First-principles data

Ga2AsSb (P3m1)
functional: LDA (VWN)
calculated band gap: 0.00 eV
measured: GaAs0.5Sb0.5 (alloy, F-43m): band gap = 0.81 eV

PbSnSTe (C2/m), uniaxial [010] strain of -0.5%
functional: LDA
calculated band gap: 0.00 eV

InGa5N6 (Cm), +4.5% (001) biaxial strain
functional: HSE06@PBE
calculated band gap: 1.92 eV

NbSiC2 (P63mc)
functional: WC
calculated band gap: 0.00 eV